Simulation summary

SrZrPI (R3m), (11-20) surface, 8.1 Å film | HSE12 (remark: doubtful) | ionization potential: 2.36 eV
indium niobate (C2/c, #15) | HSE06 | computed E_gap: 4.15 eV
Y2Ir3Ga (P6_3/mmc, #194), neutral yttrium-site vacancy, 36-atom supercell, referenced to the pure elements | r²SCAN+D3(BJ)-ATM+SOC (remark: doubtful: it includes the strain energy of another functional's geometry) | formation energy E_f: 3.35 eV
Y3Co2 (P-3m1, #164), (10-11) slab, thickness t = 9.8 Å | PBEsol | average distance from each atom to its closest neighbor: 2.698 Å | film thickness t from the outermost nuclear positions: 8.484 Å | minimum nearest-neighbour distance: 2.624 Å
As2O3, Ge substituting for As (site 2 of 2) in a sheet, 1 in 8 | HSE06 | energy of substitution: 0.62 eV
Hg4SSe2Te (P1), Al substituting for Hg (next to 1 S, 1 Se and 2 Te), 1 in 16 | r2SCAN | a: 4.404 Å | cell parameter along the b axis: 7.583 Å | c-axis length: 7.602 Å | avg. dopant–NN distance (4 neighbors): 2.497 Å | volumetric strain based on volume per atom: -0.407 %
InBiTe2 (Cm, #8) | r2SCAN | incompressibility: 20 GPa
Zr7P4 (P-1, #2), arsenic substituting for phosphorus (site 4 of 4), substituted fraction x = 1/16 | PBEsol | near-Fermi-level density of states (DOS, window half-width ≈ 0.4 eV): 0.693 states/eV per atom
Nb10CuRh (C2/m, #12) | r²SCAN+SOC (remark: doubtful: the cell and its end members may not have kept one structure) | E_mix (ref. Nb5Rh and Nb5Cu, both Cmmm): 2.799 meV atom⁻¹
Sc2CoIn (P4/mmm), (110) surface, 8.9 Å film | r2SCAN | electron work function: 3.95 eV
Pb3SnSe3Te (P4mm), (110) surface, 15.7 Å film | HSE06 | computed minimum direct band gap: 0.482 eV
Fe5Sn (P-3m1), (10-10) surface, 14.2 Å film | HSE06 | net spin moment: 2.42 Bohr magnetons per atom
AgCuAl3 (P-3m1, #164), indium substituting for silver, substituted fraction x = 1/8 | LDA (remark: doubtful: it includes the strain energy of another functional's geometry) | energy of substitution: 1.64 eV
LaMnAl3 (Pm-3m, #221), neutral aluminum on the lanthanum site, supercell size: 40 atoms | LDA | near-Fermi-level density of states (DOS, window half-width ≈ 0.4 eV): 0.416 states/eV per atom
ScSnGe2 (Cmcm) | LDA | computed E_gap: 0.00 eV
Al2B2P3Sb (R3m, #160), neutral antimony on the phosphorus site (site 3 of 3), supercell size: 32 atoms | r2SCAN | computed max. energy gap near EF: 0.692 eV | computed energy gap between occupied and unoccupied states: 0.692 eV